Computed values

Compound, System, Theory, Remark, Lattice thermal conductivity at 200 K [W/(m K)], Lattice thermal conductivity at 400 K [W/(m K)], Lattice thermal conductivity at 600 K [W/(m K)]
β-SiC, "Se-for-C substitution (Se_C), charge state +2, free-carrier scattering neglected, defect concentration 1 × 10²⁰ cm⁻³", r2SCAN + T-matrix and Boltzmann transport, this method missed its lab check on dopants that give free carriers; the defect's scattering is probably a little low; may not be converged in the phonon mesh, 305, 171, 123